First-principles data

NbBi2NaO6 in No. 14
functional: MACE-MPA-0 (machine-learned potential)
bulk modulus K: 70 GPa

Zr2Ir2SiGe in Pmn21
functional: SevenNet-0 (machine-learned potential)
bulk modulus K: 174 GPa

Pd5PtB4 in C2
functional: DFT-PBEsol
bulk modulus K: 200 GPa

SnFeRuZr in No. 216
functional: MACE-MPA-0 (machine-learned potential)
bulk modulus K: 179 GPa

Y4Mg5Ca in No. 123
functional: DFT-PBEsol
bulk modulus K: 39 GPa

SrNi4In2 in I4/mcm
functional: MACE-MPA-0 (machine-learned potential)
bulk modulus K: 71 GPa

MoIr5Al4 in P4/mmm
functional: PET-MAD-S 1.6 (machine-learned potential)
bulk modulus K: 220 GPa

Sn2Ga3CoLa3 in No. 189
functional: PET-OMat-S (machine-learned potential)
bulk modulus K: 61 GPa

Nb3Hg2 in I4/mmm
functional: DFT-PBEsol
bulk modulus K: 136 GPa

Ni3CoPd2Ir2Si4 in No. 42
functional: SevenNet-l3i5 (machine-learned potential)
bulk modulus K: 244 GPa

Pt2NiCoZr4 in No. 6
functional: DFT (r2SCAN)
bulk modulus K: 161 GPa

Zr3S2Se4 in No. 156
functional: MACE-MPA-0+D3(BJ) (machine-learned potential)
bulk modulus K: 35 GPa